{"formula": "H_i in the interfacial region of SiO₂ on Si(111)", "case": "2.5 Å into the Si from interface 2, bonded to 2 Si at charge +1, bonded to 1 Si at charge -1", "xc": "HISS", "remark": "one site in one model; the same calculation in HSE06 missed its lab check", "effective U for charge state 0 [eV]": -0.26}
{"formula": "boron-doped wurtzite Ga₀.₇₅Sc₀.₂₅N (4.17% of cation sites)", "case": "stress-free, one quasi-random Ga34Sc12B2N48 cell", "xc": "DFT-HSE06", "remark": "this method missed its lab check", "calculated band gap (counting any defect levels) [eV]": 3.69}
{"formula": "splitting of Ge(OH)₃-OGe(OH)₃ (model cluster for GeO₂) at its Ge–O bond by aqueous HF with two etchant molecules taking part", "case": "3 further explicit waters, etchant at 1 mol/L, its parts already together, associative path", "xc": "ωB97M-V/SMD//B3LYP-D4", "remark": "this method missed its lab check", "gas-phase electronic contribution to the activation free energy at 25 °C [kJ mol⁻¹]": -63.3, "continuum solvation correction ΔΔG_solv to the free-energy barrier at 25 °C [kJ mol⁻¹]": 23.7, "ZPE correction to the activation free energy at 25 °C [kJ mol⁻¹]": 10.2, "thermal enthalpy term in the activation free energy at 25 °C [kJ mol⁻¹]": -6.0, "contribution of the entropy of activation to ΔG‡ at 25 °C (−TΔS‡) [kJ mol⁻¹]": 70.7}
{"formula": "dissociative electron ionisation of an isolated AsH(SiH₃) molecule into AsH⁺, neutral SiH₃ and 2 outgoing electrons", "xc": "PBE0-D3(BJ)//ωB97X-D3(BJ)", "remark": "not checked against measurements", "E_th (thermochemical, 0 K) [eV]": 12.22}
{"formula": "amorphous mixed oxide of indium, gallium and zinc in the atomic proportions 3:2:1", "case": "Ga atom (bonded to 5 O; 3.75 Å from the defect) at interstitial H (charge -1; as a hydroxyl; nearest metals Zn at 2.3 Å, In at 2.5 Å, Ga at 2.6 Å, In at 2.8 Å and In at 3.4 Å)", "xc": "HSE06 on r2SCAN geometries", "remark": "such values missed their lab check; a learned potential made the glass; it may ionize in a larger cell; metals trap two of the electrons, and in HSE06 such forms are almost never as stable as charge +1; the sign means little, as η is near 1", "⁷¹Ga QCC (C_Q) [MHz]": 10.0}
{"formula": "gas-phase dissociative ionization e⁻ + SiF(OEt) → Si(OEt)⁺ + F + 2 e⁻", "xc": "ωB97M-V//ωB97X-D3(BJ)", "remark": "not checked against measurements", "E_th (thermochemical, 0 K) [eV]": 12.49}
{"formula": "bcc W(110) after random deposition of 15.8 O atoms/nm² and subsequent annealing", "case": "mean of 2 samples, 114 Å² surface cell", "xc": "LAK + Boltzmann transport", "remark": "the same calculation in r2SCAN missed its lab check", "fraction of drift momentum lost in surface scattering, 1 - p (0 if specular)": 0.528, "⟨Δρ·d⟩ per surface, average over current directions, thick film [μΩ cm nm]": 8.61, "resistivity increase due to surface scattering times film thickness, per surface, for thick films carrying current along [001] [μΩ cm nm]": 11.88, "resistivity increase due to surface scattering times film thickness, per surface, for thick films carrying current along [11̄0] [μΩ cm nm]": 5.33}
{"formula": "diffusion of the interstitial H in bulk CsCl-type NiAl", "xc": "DFT-PBEsol", "remark": "not checked against measurements", "activation energy for migration [eV]": 0.56}